Calculated properties

Crystal, System, Functional, Remark, "Surface segregation energy from the 6th atomic layer, negative if favorable [eV]"
chlorine-terminated Ge(110) surface, "neutral Al atom on Ge's site, 1.36 nm² cell", HSE06-D3(BJ)//r2SCAN+rVV10, r2SCAN+rVV10 missed its lab check; includes the strain of a crowded layer; its electronic state is in doubt, -0.60